Calculated properties

compound; symmetry; experiment; theory; formation energy [eV/atom]
tetragonal MgBeSe2 (magnesium beryllium selenide); I-42d, no. 122; -; r2SCAN+rVV10; -1.16
rhombohedral Li3Cu3V2Se8 (lithium copper vanadium selenide); R3m, no. 160; -; r2SCAN meta-GGA; -0.83
tetragonal Ba-Pd-Al compound BaPd2Al2; I4/mmm, no. 139; -; DFT (PBEsol); -0.66
orthorhombic Cs4SnSiP4; I222, no. 23; -; r2SCAN+rVV10; -0.57
monoclinic K5As4 (potassium arsenide); C2/m, no. 12; formation enthalpy = -452.7 kJ/mol, or -0.5213 eV/atom (298 K); r2SCAN meta-GGA; -0.58
YTeSe; P4/nmm; -; optB86b-vdW; -1.41
cubic Lu-Y-Ru-Pt compound LuYRuPt; F-43m, no. 216; -; r2SCAN meta-GGA; -0.86
hexagonal NaBaP (sodium barium phosphide); P-62m, no. 189; -; r2SCAN meta-GGA; -0.98
orthorhombic Na2PdH3 (sodium palladium hydride); Immm, no. 71; -; r2SCAN meta-GGA; -0.31
tetragonal Li2Ni4AlSi (lithium nickel aluminum silicide); P4/mmm, no. 123; -; r2SCAN meta-GGA; -0.43
tetragonal Zr2OsN2 (zirconium osmium nitride); I4/mmm, no. 139; -; r2SCAN meta-GGA; -1.49
trigonal KBe2H2F3; P31m, no. 157; -; r2SCAN+rVV10; -2.13